{"compound": "SrSiF6", "space_group": "R-3", "method": "DFT-r2SCAN", "remark": "doubtful", "direction-averaged hole mass mh (harmonic mean) [m_e]": 8.270}
{"compound": "Sr2PtCd", "space_group": "R3m", "method": "DFT-r2SCAN", "near-Fermi-level density of states (DOS, window half-width ≈ 0.2 eV) [states/eV per atom]": 0.567}
{"compound": "As4 Cd2 In1 V1", "space_group": "I4̄", "system": "+1.5% biaxial strain in the (001) plane", "method": "DFT-r2SCAN", "near-Fermi-level density of states (DOS, window half-width ≈ 0.2 eV) [states/eV per atom]": 0.083, "energy relative to the unstrained structure [meV atom⁻¹]": 2.184, "⟨σ∥⟩ (tension positive) [GPa]": 0.882}
{"compound": "Mg1 Sc2 Se6 Si1", "space_group": "R3̄", "method": "DFT-PBEsol", "Debye temperature derived from elastic moduli [K]": 282.5}
{"compound": "Sr2TiNbO6", "space_group": "I4/m", "method": "vdW-DF2", "near-Fermi-level density of states (DOS, window half-width ≈ 0.2 eV) [states/eV per atom]": 0.253}
{"compound": "Hf2 Se10 Sn3", "space_group": "C2/m", "system": "+0.75% biaxial strain in the (001) plane", "method": "HSE06+D3(BJ)", "theoretical electronic band gap [eV]": 0.49}
{"compound": "Co1 Ga1 Ge1", "space_group": "P4/nmm", "method": "BLYP", "remark": "doubtful: it includes the strain energy of another functional's geometry", "enthalpy of formation [eV atom⁻¹]": 0.07}
{"compound": "Pt5Ni3", "space_group": "I-4m2", "method": "EAM (force field)", "average volume per atom [A^3/atom]": 13.3}